DFT results

[r²SCAN+rVV10] TaCl5 adsorbate on the clean (110) face of rutile-structured TiO2, intact molecule, surface coverage 0.87 nm^-2 (remark: at best metastable, as a reacted form is lower in r2SCAN+rVV10): shortest interfacial Cl-Ti bond, adsorbate Cl to substrate Ti = 2.87 Å, largest change in Ta–Cl bond distance upon adsorption = 0.042 Å